First-principles data

Al_5 cluster on a 1T-SnS2 monolayer, lowest form found, unreacted with the surface by r²SCAN+rVV10 (remark: this method missed its lab check; a larger cell may hold a lower, longer shape; rests on an intact structure that is metastable against reacting with the surface) -> formation energy per atom with respect to bulk metal 0.93 eV, binding energy per atom relative to free atoms (positive = bound) 2.81 eV, fragmentation energy into adsorbed clusters of 3 and 2 atoms 0.73 eV
amorphous oxide with a metal composition of In:Ga:Zn = 1:4:1, O atom (bonded to 3 Ga; 2.75 Å from the defect) (the higher in coupling of 2 such) at interstitial H (charge -1; as H on metal; nearest metals Ga at 1.7 Å, Zn at 1.8 Å, Ga at 2.8 Å, Ga at 3.0 Å and Ga at 3.1 Å) by r2SCAN (remark: such values missed their lab check; a learned potential made the glass; usually not the lowest form at this charge) -> ¹⁷O quadrupole coupling C_Q (eQV_zz/h) 4.42 MHz, asymmetry parameter η of the electric field gradient tensor 0.38
bare AlN(10-10), ordered monolayer of the carboxylic acid C13H23F3O2 (R-COOH → RCOO* + H*, R = 12,12,12-trifluorododecyl, H* on a surface anion), 3.24 molecules per nm², 1 per cell by rev-vdW-DF2 (remark: this kind of calculation missed its lab check; such changes were mostly too negative) -> surface-dipole contribution to the work function change on coating (vacuum-level step, no band bending) -0.65 eV
amorphous oxide with a metal composition of In:Ga:Zn = 5:1:6, Zn atom (bonded to 4 O; 3.77 Å from the defect) at an O vacancy holding one H (charge +1; as H on metal; the missing O was bonded to 2 In and 2 Zn; nearest metals Zn at 1.7 Å, In at 2.0 Å, In at 2.6 Å, Zn at 2.8 Å and Zn at 3.0 Å) by HSE06 on r²SCAN geometries (remark: such values missed their lab check; a learned potential made the glass; the sign means little, as η is near 1) -> ⁶⁷Zn quadrupole coupling C_Q (eQV_zz/h) -12.4 MHz
amorphous gallium zinc oxide with an atomic Ga:Zn ratio of 2:1, O atom (bonded to 2 Ga and 1 Zn at 1.87 to 1.99 Å), defect-free, quenched sample 8 by LAK on r²SCAN geometries (remark: such values missed their lab check; a learned potential made the glass) -> ¹⁷O quadrupole coupling C_Q (eQV_zz/h) 4.15 MHz
Ti2AlN [No. 194], Ga at the N position by r2SCAN -> QTAIM atomic charge q(Ga) -1.38 e, Ga site moment, m(Ga) 0 Bohr magnetons, defect relaxation volume 19.2 Å^3, d_min(Ga-Ti) 2.32 Å
cyclo[C(CHCH2)CHCHCHCH]* + * → cyclo[C(CHCH)CHCHCHCH]* + H* on RuAl(110) (Al/Ru-terminated) by RPBE//rev-vdW-DF2 -> activation energy from the adsorbed reactant 0.26 eV
alpha-aluminium oxide, C–Ga defect pair (C_O–Ga_Al), in its lowest form at each charge by r2SCAN (remark: not checked against measurements) -> (-1/-2) double acceptor level above the valence band 4.58 eV, pressure coefficient of the (-1/-2) transition level relative to the valence band maximum 32 meV/GPa, rate of change with pressure of E_C − E_T for the (-1/-2) level 18 meV/GPa
gas-phase reaction Si(OCH3)(OH)3 + H2O → Si(OH)4 + CH3OH by ωB97X-D3(BJ) -> length of the reacting Si–O bond in the first reactant 1.63 Å, BO_Mayer(Si–O) of the reacting bond in reactant 1 1.20, Hirshfeld charge of Si in the first reactant 0.56 e, separation between the H and O atoms of the second reactant's reacting bond 0.96 Å, Mayer bond order (MBO) of the reactive H–O bond in the second reactant 1.00
hydroxylated monoclinic ZrO2 (-111) surface with a bridging-OH density of 4.5 nm⁻², recoil ejection of Zr from the surface, kick along the outward normal to the Zr atom, which has 6 Zr-O bonds to the surface and lies 2.05 Å below the highest atom, 1.33 nm² cell at 0 K by r2SCAN (remark: not checked against measurements; the free atom's calculated spin isn't the real one's) -> energy to remove a neutral Zr atom to infinity without relaxation 23.43 eV
Mg3CdTe4 [No. 215], Ta at the Mg position, an ordered alloy by r²SCAN+rVV10 with HSE06 band edges -> ZPL energy for electron capture by the +2 charge state 2.01 eV, relaxation energy for electron capture in charge state +2 0.22 eV, average phonon energy for electron capture in charge state +2 25 meV, HR factor S, lower limit (e⁻ capture, charge state +2) 9.2, classical barrier height E_b for radiationless electron capture at defect charge +2 3.55 eV, full width at half maximum of the emission band at 300 K for electron capture at charge +2 0.26 eV
the gas-phase reaction Si(CH3)2(N(CH3)2)2 + SiCl(OSiH3)3 → SiCl(CH3)2(N(CH3)2) + Si(OSiH3)3(N(CH3)2), second reactant: a molecular model of a chloride; surface modeled: silica by transition-state theory with Eckart tunneling on ωB97M-V//ωB97X-D3(BJ) (remark: not checked against measurements; part of the path wasn't followed, so the barrier may be higher) -> common logarithm of the limiting high-pressure reaction probability per collision at 100 °C -20.9, common logarithm of the limiting high-pressure reaction probability per collision at 200 °C -18.3, common logarithm of the limiting high-pressure reaction probability per collision at 300 °C -16.5, common logarithm of the limiting high-pressure reaction probability per collision at 400 °C -15.2
amorphous indium gallium oxide with an atomic In:Ga ratio of 1:1, O atom (neighbours Ga at 1.92 Å (which has 5 O), In at 2.11 Å (5 O), In at 2.23 Å (6 O), In at 2.40 Å (4 O); 2.73 Å from the defect) at an O vacancy (charge 0; the missing O was bonded to 2 In and 1 Ga; nearest metals Ga at 1.6 Å, In at 2.0 Å, In at 2.3 Å, In at 3.6 Å and In at 3.7 Å) by LAK with a full core hole on r²SCAN geometries (remark: such values missed their lab check; a learned potential made the glass) -> defect-induced shift of the same atom's O K-edge onset -0.57 eV, centre-of-gravity shift of the O K-edge absorption spectrum with respect to the same atom in the defect-free cell -0.02 eV
rock-salt PbSe [Fm-3m], interstitial K by r²SCAN+rVV10 with HSE06 band edges (remark: a lower state may be missing; this method missed its lab check) -> lower end of the stable charge-state range 0.00 e
HfO2 in the orthorhombic Pbcn structure with 6.25% Gd on the cation sublattice and 1.56% charge-compensating vacancies on the O sublattice, clamped to the polar phase's (111) plane at +3% biaxial strain, in its own lowest orientation, one quasi-random Hf30Gd2O63 cell by r²SCAN+rVV10 -> mean q_B(Gd) 2.22 e, mean q_B(Hf) 2.73 e, mean q_B(O) -1.37 e
polar o-Hf0.5Zr0.5O2 co-doped with cation-site La (6.25%) and anion-site Cl (3.12%), stress-free, one quasi-random Hf15Zr15La2O62Cl2 cell, uniform polarization reversal through the tetragonal structure by r²SCAN+rVV10 (remark: the tetragonal structure is distorted) -> mean anion–cation relative displacement 0.610 Å, Z* of an anion averaged over its travel -1.85 e
Ir(111), with a quarter layer of O in fcc hollows (2×2), recoil ejection of O from the surface, kick along the outward normal to the O atom, which has 3 O-Ir bonds to the surface and is outermost, 1.02 nm² cell at 0 K, one trajectory after a recoil of 4.96 eV by r²SCAN molecular dynamics -> attractive force drawing O back to the surface after 7.31 fs 4.27 eV/Å, attractive force drawing O back to the surface after 17.17 fs 2.89 eV/Å, attractive force drawing O back to the surface after 32.47 fs 0.87 eV/Å, attractive force drawing O back to the surface after 50.47 fs 0.40 eV/Å
regular Si-O bond near the interface of HfO2/nitrided SiO2 on Si(001), 1.4 Å into the amorphous SiO2 from interface 2, the first interface of SiO2 with HfO2, total charge 0, reaction: Si-O + H2 → Si-H + H-O by HISS (remark: one path at one site in one model; an end point may not be fully relaxed; not checked against measurements) -> transition-state energy relative to the isolated neutral site and gas-phase H2 2.33 eV, energy of the final state with respect to the neutral site plus free H2 1.73 eV
wurtzite ZnO [P63mc], Ag on Zn's site next to Si on Zn's site, charge +2, spin 1/2, about C1 symmetry, nucleus: Ag with 3 O at 2.06 to 2.13 Å, part of the defect and with the most spin by HSE06 (remark: transition-metal guests' couplings missed their lab check; the orbital term is left out, and may be large) -> principal ¹⁰⁷Ag hyperfine coupling constant of smallest magnitude 67.2 MHz, principal ¹⁰⁷Ag hyperfine coupling constant of intermediate magnitude 71.5 MHz, ¹⁰⁷Ag A-tensor principal component (largest in magnitude) 152 MHz, A_iso,cp(¹⁰⁷Ag) 15.7 MHz
the reaction AlH3(N(CH3)3)* → AlH2(N(CH3)3)* + H* on Rh(111) precovered with 2.5 Me-amd per nm², 1.57 nm² cell, Me-amd: N,N'-dimethylacetamidinate by RPBE//rev-vdW-DF2 -> apparent activation energy relative to the gas-phase reactant -0.89 eV
fourth transition state in the aqueous cleavage of the Ge-O bond of Ge(OH)F2-OSiH3 (a cluster model of SiGe's oxide) by H3PO4, 3 further explicit waters, etchant at 1 mol/L, associative path; at this point: H transfer by B3LYP-D4/C-PCM -> distance between the central Ge and the leaving O 2.058 Å, magnitude of the unstable-mode frequency 372 cm-1
amorphous Ga-Zn oxide (Ga:Zn = 1:5), Zn atom (bonded to 5 O; 3.95 Å from the defect) at an O vacancy holding one H (charge -1; as H on metal; the missing O was bonded to 2 Ga and 1 Zn; nearest metals Ga at 1.6 Å, Zn at 2.0 Å, Ga at 2.9 Å, Zn at 3.0 Å and Zn at 3.3 Å) by HSE06 on r²SCAN geometries (remark: such values missed their lab check; a learned potential made the glass; metals trap two of the electrons, and in HSE06 such forms are almost never as stable as charge +1) -> ⁶⁷Zn quadrupole coupling C_Q (eQV_zz/h) 10.7 MHz
P replacing one Si atom near the interface of the Si3N4/Si(001) stack after H addition, 1.2 Å into the Si from interface 1 by TASK (remark: one site in one model; a metastable level in HSE06; the same calculation in HSE06 missed its lab check) -> ε(+2/+1) − E_VBM, Si 0.09 eV
amorphous indium gallium oxide with an atomic In:Ga ratio of 1:2, O atom (bonded to 3 In and 1 Ga; to 2 In and 1 Ga without the defect; 2.58 Å from the defect) at interstitial H (charge -1; as H on metal; nearest metals Ga at 1.8 Å, In at 2.0 Å, In at 2.1 Å, Ga at 3.0 Å and Ga at 3.6 Å) by LAK on r²SCAN geometries (remark: such values missed their lab check; a learned potential made the glass; usually not the lowest form at this charge) -> ¹⁷O quadrupole coupling C_Q (eQV_zz/h) -1.94 MHz
hydroxylated α-cristobalite SiO2(101) with 4.9 single silanols per nm², reaction O-Zr(NMe2)3* + O3 → O-Zr(NMe2)2(NMeCH2-OOOH)* (oxidant's insertion; following O-H* + Zr(NMe2)4 → O-Zr(NMe2)3* + HNMe2; the grafted Zr is bonded to one O and one OH of the surface), 1.63 nm² cell by rev-vdW-DF2//r²SCAN+rVV10 (remark: not checked against measurements; a higher saddle may lie on the way; a lower path may exist; a spin crossing wasn't calculated; one determinant describes ozone poorly; other bonds change too; the starting surface has a lower form) -> ΔE‡ measured from the infinitely separated reactants -0.71 eV, reverse barrier 1.60 eV
gaseous InMeI2, name: diiodo(methyl)indium by G0W0@ωB97X-D3(BJ)//ωB97X-D3(BJ) -> binding energy of occupied level 1, counted from the highest, with levels of like energy grouped 9.5 eV
Si vacancy with added 2 H near the interface of pseudomorphic Si0.5Ge0.5 on Si(001), 3.4 Å into the Si from interface 1 by r2SCAN (remark: one site in one model; not checked against measurements) -> total energy gain from adding 2 free H atoms, charge state 0 throughout 6.16 eV, total energy gain from adding 2 free H atoms, charge state -2 throughout 5.63 eV, binding energy vs. 2 free H atoms (bound if > 0), Fermi energy at the valence-band maximum of Si0.5Ge0.5 6.16 eV, E_bind (positive = bound) referenced to 2 H atoms in vacuum, E_F = (E_VBM + E_CBM)/2 of Si0.5Ge0.5 5.95 eV, energy to remove 2 H atoms to the free-atom limit, Fermi level at the bottom of the Si0.5Ge0.5 conduction band 5.74 eV
substitutional Cu on an Ga site with added H near the amorphous Al2O3/amorphous InGaZnO4 interface, 1.9 Å into the amorphous InGaZnO4 from interface 1 by TASK (remark: one site in one model; one charge is only metastable; the glass itself may hold the carrier; includes a wider rearrangement of the stack; its depth differs with its charge; not checked against measurements) -> (+2/+1) charge transition level above the a-InGaZnO4 VBM -0.85 eV
zinc-blende ZnSe, Ge at the Zn position, net spin 0 μB at charge +2 and 1 μB at charge +1 by r2SCAN (remark: such values missed their lab check) -> full width at half maximum of the emission band at 0 K for electron capture at charge +2 0.26 eV
amorphous In-Ga-Zn oxide (In:Ga:Zn = 2:1:3), Zn atom (bonded to 4 O and 1 H; to 4 O without the defect; 1.83 Å from the defect) at an O vacancy holding two H (charge 0; as two H on metals; the missing O was bonded to 3 In and 1 Zn; nearest metals In at 2.0 Å, Zn at 2.3 Å, In at 2.5 Å, In at 2.5 Å and Zn at 2.6 Å) by LAK on r²SCAN geometries (remark: such values missed their lab check; a learned potential made the glass) -> ⁶⁷Zn quadrupole coupling C_Q (eQV_zz/h) 17.6 MHz
the aqueous cleavage of the B-O bond of B(OH)2-OSi(OH)3 (a cluster model of borosilicate glass) by HF with H3O⁺, 3 further explicit waters, etchant at 1 mol/L, its parts already together, a second alternative to the lowest path found, associative path by DLPNO-CCSD(T)/CBS//B3LYP-D4 plus ωB97M-V/SMD solvation (remark: this method missed its lab check) -> largest free energy barrier at 25 °C measured from the reactants or any preceding minimum 54.0 kJ mol⁻¹
Ti_Si substitutional defect at the Σ9 (221)/[1-10] symmetric tilt GB in fluorite CoSi2, 0.79 solute atoms per nm² by r²SCAN + Landauer transport (remark: this method missed its lab check on pure metals' clean boundaries; may not be converged) -> ΔRA relative to the clean boundary 0.62 fΩ m², resistance-area product 2.60 fΩ m², electron reflection coefficient R (mean) 67.9 %, area-normalized Landauer conductance 0.2611 ×10¹⁵ S/m²